{"formula": "AlN", "case": "Hg substituting for Al, charge 0, spin 1/2, about C3v symmetry, nucleus: Al with 4 N at 1.87 to 1.89 Å, 1.89 Å from the atom with the most spin, mean of 3 alike", "xc": "DD-PBE0 on HSE06 geometries", "quadrupole coupling eQVzz/h of ²⁷Al [MHz]": 4.70, "net spin on the atom (in its Voronoi cell) [electrons]": -0.002}
{"formula": "alpha-Al2O3", "sg": "R-3c, no. 167", "case": "C–Zr complex (C(O)–Zr(Al)), charge 0, spin 1/2, about C1 symmetry, nucleus: Al with 5 O at 1.87 to 2.05 Å and 1 C at 1.92 Å, 1.92 Å from the atom with the most spin", "xc": "hybrid DFT (HSE06)", "quadrupole coupling eQVzz/h of ²⁷Al [MHz]": -12.7, "field-gradient asymmetry η": 0.22, "net spin on the atom (in its Voronoi cell) [electrons]": 0.004, "net s spin on the atom (in its PAW sphere) [electrons]": -0.004, "net p spin on the atom (in its PAW sphere) [electrons]": -0.004, "net d spin on the atom (in its PAW sphere) [electrons]": 0.003}